Calculations on orthorhombic Pb2CdAuO6 (Cmmm) with DFT (PBEsol) yield a ρ of 9.41 g/cm3 and a DOS at the Fermi level of 0.15 per eV per atom.

Calculations on orthorhombic SrBiO2Cl (Cmcm) with DFT (r2SCAN) yield a ρ of 6.03 g/cm3, an energy relative to competing phases of -52 meV/atom and an atomisation energy per atom of 4.44 eV/atom.